Simulation summary

According to transition-state theory on HSE06-D3(BJ)//r2SCAN+rVV10 with a CCSD(T) cluster correction, the reaction GeH3(g) + H* → GeH4(g) (abstraction by a radical) at a surface Si atom on 2×1-reconstructed silicon (001) surface passivated with hydrogen (simulation cell of area 2.36 nm²) (remark: r2SCAN+rVV10 missed its lab check on barriers; a barrierless path may exist) has a log_10 r for barrier crossing from the gas phase (r in s⁻¹ per unoccupied site, p = 1 Torr, T = 400 °C) of 3.8, a log_10 r for barrier crossing from the gas phase (r in s⁻¹ per unoccupied site, p = 1 Torr, T = 600 °C) of 3.8, a log_10 r for barrier crossing from the gas phase (r in s⁻¹ per unoccupied site, p = 1 Torr, T = 800 °C) of 3.8, a log_10 r for barrier crossing from the gas phase (r in s⁻¹ per unoccupied site, p = 1 Torr, T = 1000 °C) of 3.9, a log10 of the first-order rate constant in s⁻¹ for barrier crossing from the adsorbed state at 400 °C of 11.3 and a log10 of the first-order rate constant in s⁻¹ for barrier crossing from the adsorbed state at 600 °C of 11.6.